crystal; space group; case; theory; remark; result
C5H16Cl2MgO9P2; P-1, no. 2; -; r²SCAN+rVV10; -; "elastic stiffness constant C11 34.6 GPa; elastic stiffness constant C12 10.9 GPa; elastic stiffness constant C13 8.3 GPa; elastic stiffness constant C22 39.2 GPa; elastic stiffness constant C23 12.4 GPa; elastic stiffness constant C33 19.4 GPa"
Bi2Ir3S2; C2/m, no. 12; iridium-193 Mössbauer spectra; r2SCAN meta-GGA; -; site-averaged isomer shift δ_IS (rel. to Ir metal) -0.89 mm/s
Mn8NbSc3; P1, no. 1; -; r2SCAN meta-GGA; -; "fractional change in magnetic moment per fractional change in volume 1.16; bulk modulus 67.3 GPa"
AgNaKPS4; I-4, no. 82; -; r²SCAN + spin-orbit coupling; -; "valence-band spin splitting Δ_v 2 meV; α (VB spin splitting) 0.06 eV Å; CB spin splitting 1 meV"
GaZnPtIr; F-43m, no. 216; -; r2SCAN meta-GGA; -; "absorption cross section per particle volume (C_abs/V) for a small sphere immersed in water, 400 to 700 nm 20 μm²/μm³; absorption cross section per particle volume (C_abs/V) for a small sphere immersed in water, 700 to 1350 nm 6.7 μm²/μm³"
Hf (hafnium); P63/mmc, no. 194; -; r2SCAN meta-GGA; -; average net Bader charge per Hf atom 0.00 e
Ga4PtCoSc2; Amm2, no. 38; -; r2SCAN meta-GGA; -; "3d-projected local density of states at the Fermi level per eV per scandium atom 0.69; 3d-projected local density of states at the Fermi level per eV per cobalt atom 1.12; 5d-projected local density of states at the Fermi level per eV per platinum atom 0.18; 4s-projected local density of states at the Fermi level per eV per gallium atom 0.023; 4p-projected local density of states at the Fermi level per eV per gallium atom 0.27"
C14H13NO3S; P-1; -; r²SCAN+rVV10; -; "hole effective mass at 8° from the a axis 16 m_0; m_h* (8° from b*) 19 m_0"
RuTa3; P4/mmm, no. 123; -; r2SCAN meta-GGA; -; "spectral reflectance R(λ) at 450 nm 52 %; spectral reflectance R(λ) at 550 nm 54 %; spectral reflectance R(λ) at 633 nm 57 %; spectral reflectance R(λ) at 650 nm 58 %"
GaCuNi2; P4/mmm, no. 123; -; r2SCAN meta-GGA; -; "interband ε_2 at 3 eV 10; interband ε_2 at 5 eV 8.6"
C12H14CoN4O5Se2; P-1; -; r²SCAN+rVV10; -; "principal EFG component V_zz at the Co site -17.0 ×10²¹ V/m²; (V_xx − V_yy)/V_zz at the Co site 0.39; magnitude of e²qQ/h at the Co site 172 MHz; highest nuclear quadrupole resonance frequency of cobalt 36.3 MHz"
RhNi5Fe2; Pbam, no. 55; -; r2SCAN meta-GGA; -; "average net Bader charge per Fe atom 0.57 e; average net Bader charge per Ni atom -0.12 e; average net Bader charge per Rh atom -0.55 e"
VZnO3; P-1, no. 2; -; r²SCAN+U; -; calculated band gap E_g 1.18 eV
Al2HgCsI8; P-3, no. 147; -; r²SCAN+rVV10; -; "conduction-band effective mass parallel to the ab plane 2.3 m_0; effective electron mass in the c direction 21 m_0"
Co5Ti3; Cmmm, no. 65; -; r2SCAN meta-GGA; -; compression modulus 172 GPa
In4IrRh; P4/mmm, no. 123; -; r2SCAN meta-GGA; -; "Rh 4d orbital occupancy per atom 8.5; occupied Rh 4d band centre relative to E_F -2.83 eV; Ir 5d orbital occupancy per atom 8.2; occupied Ir 5d band centre relative to E_F -3.08 eV; In 5s orbital occupancy per atom 1.0; occupied In 5s band centre relative to E_F -6.63 eV"
Pt3VTa2; Pmma, no. 51; -; r2SCAN meta-GGA; -; "Ta 5d orbital occupancy per atom 4.0; occupied Ta 5d band centre relative to E_F -2.91 eV; V 3d orbital occupancy per atom 3.8; occupied V 3d band centre relative to E_F -1.81 eV; Pt 5d orbital occupancy per atom 8.8; occupied Pt 5d band centre relative to E_F -4.33 eV"
Al4IrNiY2; Amm2, no. 38; -; r2SCAN meta-GGA; -; "average net Bader charge per Y atom 1.64 e; average net Bader charge per Ni atom -3.06 e; average net Bader charge per Ir atom -4.35 e; average net Bader charge per Al atom 1.03 e"
NpMgPb2O8; Cmmm, no. 65; -; r2SCAN meta-GGA; -; "mean Bader atomic volume of lead 13.9 Å^3; mean Bader atomic volume of magnesium 5.0 Å^3; mean Bader atomic volume of neptunium 14.1 Å^3; mean Bader atomic volume of oxygen 14.5 Å^3"
Zn2AgZr; Cmcm, no. 63; -; r2SCAN meta-GGA; -; "interband ε_2 at 3 eV 11; interband ε_2 at 5 eV 11"
La6N3S4Br; Pnma; -; r2SCAN meta-GGA; -; VB1–VB2 splitting 0.00 eV
TaFeTe4; C2/m, no. 12; -; r²SCAN+rVV10; -; average volume per atom 25.6 A^3/atom
MnY2C2; C2/m, no. 12; -; r2SCAN meta-GGA; -; "shear modulus μ 67.9 GPa; E-modulus 167 GPa; Poisson's ratio σ 0.23; volumetric mass density 5.21 g cm⁻³; bulk modulus 101 GPa; A_U 0.33"
C15H18N2O2S; P-1, no. 2; -; r²SCAN+rVV10; -; calculated direct band gap 3.06 eV
W6B4C; Pbam, no. 55; -; r2SCAN meta-GGA; -; "CIELAB lightness L* 82; CIELAB red-green coordinate a* 0.00; yellowness (b*) 3; CIELAB chroma C* 3"
isokite (CaMgPO4F); -; -; r²SCAN shifted to the HSE06 gap; -; "threshold energy for direct absorption of 1 per micrometer 8.39 eV; calculated absorption onset relative to the band gap 0.70 eV; threshold energy for direct absorption of 10 per micrometer 8.97 eV; α at 589 nm (direct transitions only) 0.00 per μm; ideal solar cell efficiency for a 0.5 μm thick absorber with direct absorption only 0.0 %"
CoZnEu2O2S2; P3m1, no. 156; -; r2SCAN meta-GGA; -; "nearest-neighbour Co–O distance 1.90 Å; nearest-neighbour Zn–O distance 1.90 Å; nearest-neighbour Eu–O distance 2.30 Å; nearest-neighbour Co–S distance 2.34 Å; nearest-neighbour Zn–S distance 2.38 Å"
IrNa4SbO6; C2, no. 5; -; r2SCAN meta-GGA; -; "O 2p orbital occupancy per atom 5.1; DOS-weighted average of E − E_VBM over occupied O 2p states -4.02 eV"
Ca5InAl5; P-6m2; -; r2SCAN meta-GGA; -; "interband ε_2 at 0.5 eV 65; interband ε_2 at 0.75 eV 44; interband ε_2 at 1 eV 37; interband ε_2 at 1.25 eV 27; interband ε_2 at 1.5 eV 22; interband ε_2 at 2 eV 17"
BiSn2Sr2; P4/mbm, no. 127; -; r²SCAN+rVV10; -; N(E_F) with SOC 0.26 per eV per atom
PdCuSn4; I4/mcm; -; r2SCAN meta-GGA; -; "magnitude of e²qQ/h at the Cu site 9.46 MHz; highest nuclear quadrupole resonance frequency of copper 4.73 MHz; principal EFG component V_zz at the Sn site -2.68 ×10²¹ V/m²; (V_xx − V_yy)/V_zz at the Sn site 0.93"
Zr2HfScN4; P2/m, no. 10; -; r2SCAN meta-GGA; metallic, and in good metals electrons carry most of the heat; "B/G ratio 1.48; longitudinal wave velocity 7.71 km/s; transverse acoustic velocity 4.59 km/s; average elastic wave velocity v_m 5.08 km/s; θ_D 666 K; κ_min 1.8 W/(m K)"